- MnFe3Sn4 (R3): DFT-r2SCAN density of states within about 0.2 eV of the Fermi level 0.360 states/eV per atom, spin polarisation near the Fermi level -24.60 %, largest spin moment on one atom 3.269 μB
- MgPbHg₆Se₈ (Pm): DFT-HSE06 computed smallest direct gap 1.201 eV, median energy of the optical transitions 4.233 eV
- Mo₃Co₃Cu (R3m): N12 net magnetic moment 0.26 μB per atom
- LiLuPdGe (F-43m): HSEsol mean electron effective mass 0.30 electron masses
- MoCoFe₂ (P4/mmm): DFT-PBEsol density of states within about 0.2 eV of the Fermi level 1.022 states/eV per atom, mean Fermi velocity 2.941 10⁵ m/s, spin polarisation near the Fermi level -29.20 %, largest spin moment on one atom 0.644 μB
- Al₃B₂P₅ (I4̄m2): SCAN hole mass (harmonic mean over directions) 0.395 m_e
- YO₂ (Fm3̄m): DFT (LDA) (remark: doubtful: it includes the strain energy of another functional's geometry) formation energy -3.06 eV per atom
- beta-InSe (P63/mmc), +2% uniaxial strain along [0001], other dimensions held: PET-MAD-S 1.6+D3(BJ) (machine-learned potential) lowest optical phonon at the zone centre (negative if imaginary) 15.44 cm⁻¹
- ZrSnS₂Se₂ (Cm), (010) in-plane biaxial strain of -3%: DFT-r2SCAN energy relative to the unstrained cell 12.73 meV/atom, mean in-plane stress, positive in tension -2.646 GPa
- Sc3GeN (Pm-3m), at 3 GPa: DFT (LDA) volume 15.2 Å³ per atom
- NiCu₂Al₄ (Cmmm): RPA@r2SCAN formation energy -0.32 eV per atom
- KBa2O6I (R-3), +1.6% uniaxial strain along [11-20], other dimensions held: DFT-PBEsol (remark: doubtful) hole mass (harmonic mean over directions) 2.225 m_e
- C20H28Se4 (P-1): HSE06+D3 computed smallest direct gap 1.916 eV, hole mass (harmonic mean over directions) 1.238 m_e
- SrAg4 (I4/mmm): AM05 computed band gap 0.00 eV
- Ru4NiCu3Al8 (Amm2): DFT-r2SCAN lattice constant a 3.002 Å, lattice constant b 5.844 Å, lattice constant c 23.68 Å, density 6.950 g/cm³, mean distance to the nearest neighbour 2.538 Å
- MnFe₄Co₂Ni (I4/mmm): DFT-PBEsol elastic constant C44 130.5 GPa, Poisson's ratio (Hill average) 0.319, longitudinal speed of sound in a polycrystal 6.004 km/s, transverse speed of sound in a polycrystal 3.095 km/s, elastic Debye temperature 463.5 K
- BaSrCo₄O₈ (P3̄), +1.5% uniaxial strain parallel to [0001]: DFT-PBEsol largest spin moment on one atom 2.041 μB, energy relative to the unstrained cell 0.967 meV/atom, uniaxial stress, positive in tension 1.540 GPa
- TaTiRh₂ (P4/mmm): PET-OMat-S (machine-learned potential) formation energy -0.53 eV per atom
- In5Bi3S3 (Pmm2): PET-OMAD-S (machine-learned potential) shear modulus (Hill average) 9.87 GPa, Young's modulus (Hill average) 26.00 GPa, Poisson's ratio (Hill average) 0.316, longitudinal speed of sound in a polycrystal 2.550 km/s, transverse speed of sound in a polycrystal 1.322 km/s, elastic Debye temperature 135.1 K
- SnSb₃ (R3̄m), -2% uniaxial strain parallel to [112̄0]: DFT-PBEsol volume 28.6 Å³ per atom
- CoAl4Ni2Cu (P4mm): DFT-PBEsol transverse speed of sound in a polycrystal 3.579 km/s, elastic Debye temperature 521.2 K
- pyrochlore-type indium disilicate, under +5.4% shear between [001] and [110]: DFT-PBEsol (remark: doubtful) hole mass (harmonic mean over directions) 1.657 m_e
- Sn₃Hg₃Se₂Te₄ (Cm): DFT-r2SCAN formation energy -0.20 eV per atom
- NaAu₅Zn (I4̄m2): vdW-DF-cx (remark: doubtful: it includes the strain energy of another functional's geometry) formation energy -0.16 eV per atom